compound & symmetry & system & theory & remark & result \\
\hline
zinc-blende GaP & F-43m & interstitial Pt & r2SCAN with HSE06 band edges & a lower state may be missing; a further charge may be stable; a charge may not be stable & highest stable charge 2 e \\
non-crystalline sp² BN & - & reaction B-N + HBr → B-Br + H-N of one molecule with one B-N bond, one representative bond, d(B–N) = 1.46 Å, forming ∠B–N–B = 121° and 129°, attacked B bound to 3 N, leaving N to 3 B & r2SCAN on r2SCAN+rVV10 geometries & the same calculation in r2SCAN+rVV10 missed its lab check on reaction energies; the glass is a bond-switching model; the molecule splits at another bond first; the attacked bond doesn't fully break & reaction energy (from the free gas and the empty glass, negative if favourable) 0.66 eV \\
Ta$_2$AlC & P6$_3$/mmc & N interstitial migration, highest-D direction, (001) in-plane & RPBE + harmonic transition-state theory on rescaled r2SCAN geometries and vibrations & not checked against measurements; one saddle of the network is mostly a move of host atoms, with an assumed prefactor & log10 of the diffusivity in m²/s (100 °C) -39.7; log10 of the diffusivity in m²/s (400 °C) -24.6; log10 of the diffusivity in m²/s (800 °C) -17.6; activation energy of diffusion (Arrhenius slope at 400 °C) 2.51 eV; log10 of the diffusion prefactor D0 in m²/s (400 °C) -5.8 \\
second transition state in the aqueous cleavage of the Si-C bond of Si(OH)3-CH3 (a cluster model of a low-k organosilicate) by F⁻ & - & 2 further explicit waters, etchant at 1 mol/L, associative path; at this point: Si-C breaks and H transfer & B3LYP-D4/C-PCM & - & Si-C distance (bond to the leaving group) 2.523 Å; magnitude of the imaginary frequency 1215 cm-1 \\
NH$_2$O⁻ attack on a Si(OH)$_3$-GeH$_3$ cluster representing SiGe with Si–Ge bond rupture in aqueous medium & - & 3 additional explicit H₂O, etchant at 1 mol L⁻¹, associative reaction path & ωB97M-V/SMD//B3LYP-D4 & this method missed its lab check & Gibbs energy of the reactant complex relative to the separated reactants (25 °C) -31.1 kJ/mol; Gibbs energy of the first transition state relative to the separated reactants (Si-O forms, 25 °C) 10.5 kJ/mol; Gibbs energy of the first intermediate relative to the separated reactants (adduct, 25 °C) -11.5 kJ/mol; Gibbs energy of the second transition state relative to the separated reactants (Si-Ge breaks, 25 °C) -6.6 kJ/mol; Gibbs energy of the second intermediate relative to the separated reactants (with the bond broken and a new group on the center, 25 °C) -48.3 kJ/mol; Gibbs energy of the third transition state relative to the separated reactants (H transfer, 25 °C) -30.6 kJ/mol \\
InP & F$\bar{4}$3m & Se_P at the P core of the 90° Shockley partial dislocation, Burgers vector 1/6⟨112⟩, line along ⟨110⟩, glide plane (111), core structure: glide set, with the double-period reconstruction, one defect per 16.7 Å of line & r²SCAN & - & distance from Se to its nearest atom (in the bulk, charge +1) 2.73 Å; Löwdin charge of Se (in the bulk, charge +1) -0.18 e \\
ScF3(100) at its sixfold site & - & ligand transfer F* + SiCl4 → Cl* + SiFCl3, which hands Cl to a top Sc atom (originally bonded to 6 F), 1.62 nm² cell & r2SCAN+rVV10 & not checked against measurements & energy of the most strongly bound state found (relative to the separated reactants) -1.32 eV; reaction energy (from the most strongly bound state found to the separated products) 0.82 eV \\
Re at the Cu(111)‖3C-SiC(111) coincidence interface, SiC being Si-terminated & - & solute coverage 1 atom per 0.72 nm², 13:9 coincidence cell, 13.9° rotation, SiC strained -1.4% and -1.4% & r²SCAN & this method missed its lab check; an idealized interface, with no sites tried inside the SiC; the conductor would break within itself first & Rice-Wang change in the work of separation per solute atom (negative if embrittling) (solute on the Cu fracture surface) 1.15 eV; change in the work of separation per area (solute on the Cu fracture surface) 0.26 J/m² \\
Ge(111), with one H on each top Ge atom & - & etch step (*Ge)GeH2Cl → *GeH + GeHCl(g) (GeHCl leaving), 1.25 nm² cell & HSE06-D3(BJ)//r2SCAN+rVV10 with a ωB97M-V cluster correction & r2SCAN+rVV10 missed its lab check on barriers; the products lie above the transition state; the saddle covers only part of the step & activation barrier 1.69 eV; overall barrier (largest rise from any state to a later one, desorption included) 1.72 eV \\
cubic Y$_2$O$_3$ & Ia$\bar{3}$ & (N$_\text{O}$ + N$_\text{O}$) complex, charge -1, spin 1/2, about C2 symmetry, nucleus: Y with 5 O at 2.25 to 2.35 Å and 1 N at 2.35 Å, 2.35 Å from the atom with the most spin, mean of 2 alike & HSE & this charge is never the stable one; the isotropic part lacks core polarization & principal ⁸⁹Y hyperfine value (smallest in size) -22.9 MHz; principal ⁸⁹Y hyperfine value (middle in size) -23.0 MHz; principal ⁸⁹Y hyperfine value (largest in size) -38.2 MHz \\
CHC(O)CHC(CH)O* dissociation to CHC(O)CC(CH)O* + H* at the (100) surface of iridium & - & - & RPBE//rev-vdW-DF2 & the barrier may be far too high, as the top wasn't joined to the reactant; no saddle, as the path falls straight to the products & energy of the proposed path's top above the adsorbed reactant 0.19 eV \\
amorphous In-Zn oxide (In:Zn = 1:5) & - & O atom (neighbours Zn at 1.95 Å (which has 4 O), Zn at 1.96 Å (4 O), Zn at 2.17 Å (5 O), In at 2.18 Å (6 O); 3.18 Å from the defect) at an O vacancy holding one H (charge +1; as H on metal; the missing O was bonded to 4 Zn; nearest metals Zn at 1.9 Å, Zn at 2.0 Å, Zn at 2.1 Å, Zn at 3.1 Å and Zn at 3.1 Å) & HSE06 on r2SCAN geometries & such values missed their lab check; a learned potential made the glass & quadrupole coupling C_Q of ¹⁷O 5.82 MHz; field-gradient asymmetry η 0.31 \\
wurtzite GaN & - & (As$_\text{N}$ + As$_\text{N}$) complex, net magnetization 0 μB (q = +2), 1 μB (q = +1) & r²SCAN & such values missed their lab check & emission width at 0 K (electron capture at charge +2) 0.41 eV \\
reaction Mo(N(CH3)2)4* + H* → Mo(N(CH3)2)3* + HN(CH3)2* on Si-terminated Mo5Si3(110) & - & - & harmonic transition-state theory on r2SCAN+rVV10//rev-vdW-DF2 & the same calculation in rev-vdW-DF2 missed its lab check on barriers; a lower path, on which other bonds change too, may exist; a much lower path may exist & log10 of the forward rate constant in s⁻¹ (200 °C, per site at unit coverages) -11.7; log10 of the forward rate constant in s⁻¹ (300 °C, per site at unit coverages) -7.9; log10 of the forward rate constant in s⁻¹ (400 °C, per site at unit coverages) -5.1; log10 of the backward rate constant in s⁻¹ (300 °C, per site at unit coverages) -13.9 \\
ferroelectric o-phase (Pca21) Hf$_{0.5}$Zr$_{0.5}$O$_2$ (001) layer between two grounded O-terminated IrO$_2$ (100) contacts & - & 8 cation planes thick, ordered alloy, rutile IrO2 strained to fit the film, abrupt single-domain model, polarization counted from cubic fluorite, with 1/2 O removed for each outermost cation at its top interface, polarized away from the top interface & PBEsol on r2SCAN+rVV10 geometries & not checked against measurements & out-of-plane electric field in the film (negative if it opposes the polarization) -5.2 MV/cm \\
unfunctionalized TiN(100) & - & ordered monolayer of the carboxylic acid C13H23F3O2 (R-COOH → RCOO* + ½ H2, R = 12,12,12-trifluorododecyl), molecules packed at 4.48 per nm², 2 to a cell & r2SCAN+rVV10 on rev-vdW-DF2 geometries & not checked against measurements & reaction energy per molecule (from the uncoated surface and the gas, negative if favourable) -3.54 eV; work function of the uncoated surface 2.78 eV \\
single Ru adatom on Ta(110) with 0.25 ML Co substituted into the top layer & - & - & RPBE & not checked against measurements; the adatom is metastable, as it's lower once it enters or rearranges the surface; it may sink or react before it hops; it's partly embedded in the top layer; the slab's magnetism may be an artefact; the added element's arrangement is assumed & hopping diffusion barrier in the easiest direction 0.972 eV; barrier for exchange with a surface atom 0.107 eV \\
reaction Ni(CH2CHCH2)(Cp)* → Ni(Cp)* + CH2CHCH2* on Ni-terminated δ-Ni2Si(100) (axes b < a < c) precovered with 22.9 Ni per nm² & - & slab cell with a surface area of 1.05 nm² & RPBE//rev-vdW-DF2 & the barrier may be too high, as the path starts above the reactants' lowest state; the program warned about an electronic state; no saddle was found on the path; the clean surface's value is doubtful & energy of the proposed path's top less that on the clean surface, both relative to the gas -0.24 eV \\
nitrogen-doped t-Hf$_{0.5}$Zr$_{0.5}$O$_2$ (P42/nmc), anion-site dopant fraction 3.12%, compensating oxygen-vacancy fraction 1.56% of O sites & - & epitaxial constraint: polar phase (001), biaxial strain -2%, orientation of lowest energy for this phase, 1 SQS, Hf$_{16}$Zr$_{16}$O$_{61}$N$_2$ & LDA & the same calculation in r2SCAN+rVV10 missed its lab check & energy relative to the polar Pca21 film 3.1 meV per formula unit \\
α-quartz GeO$_2$ & P3$_1$21 & Al$_\text{Ge}$, charge 0, spin 1/2, about C1 symmetry, nucleus: Ge with 4 O at 1.73 to 1.75 Å, 3.71 Å from the atom with the most spin & DD-PBE0 on HSE06 geometries & HSE06, which gave the structure, may spread the hole too far & quadrupole coupling eQVzz/h of ⁷³Ge -14.9 MHz; net spin on the atom (in its Voronoi cell) -0.001 electrons \\
amorphous phase of In-Ga-Zn-O with 10:1:1 cation stoichiometry & - & O atom (bonded to 3 In and 1 Zn; 3.08 Å from the defect) at an O vacancy (charge +2; the missing O was bonded to 3 In and 1 Zn; nearest metals In at 2.0 Å, Zn at 2.2 Å, In at 2.2 Å, In at 2.9 Å and Zn at 3.1 Å) & r²SCAN & such values missed their lab check; a learned potential made the glass; includes a lasting rearrangement of the glass & quadrupole coupling C_Q of ¹⁷O 1.24 MHz; field-gradient asymmetry η 0.10 \\
w-AlN & - & (Li$_\text{Al}$ + H$_\text{i}$) complex, charge -1, atom: Li with 1 H at 1.76 Å, 4 N at 1.92 to 2.36 Å and 3 Al at 2.56 to 2.57 Å, part of the defect & r2SCAN ΔSCF & such values missed their lab check, which had only other elements & core-level Li 1s binding-energy shift (relative to Li on Al's site at charge -2) 0.92 eV; initial-state part of the Li 1s shift (relative to Li on Al's site at charge -2) 1.11 eV; final-state (screening) part of the Li 1s shift (relative to Li on Al's site at charge -2) -0.19 eV \\
single Mg impurity atom in a borosilicate glass of composition four B to 15 Si & - & charge +2 e, most stable site in each amorphous cell, cell-averaged & r²SCAN & the glass is a bond-switching model & Bader charge of Mg 1.79 e; net spin moment 0.0 μB \\
cluster of 6 indium atoms on an octahedrally coordinated (1T) PtSe$_2$ monolayer & - & unreacted with the surface & rev-vdW-DF2 & the same calculation in r2SCAN+rVV10 missed its lab check & energy of the heaped or upright form less the flat-lying form 0.29 eV \\